Computed values

According to PBEsol+DMFT, ScCoMnGe2 (F222, #22) has a largest persistent d-electron local moment in the paramagnet of 2.768 Bohr magnetons and a maximum equal-time d-shell moment of 3.097 Bohr magnetons.
At the PBEsol+DMFT level, MgSc2Pd3 (P4/mmm, #123) shows a largest persistent d-electron local moment in the paramagnet of 0.015 Bohr magnetons, a maximum equal-time d-shell moment of 0.740 Bohr magnetons and a m*/m_band of 1.005.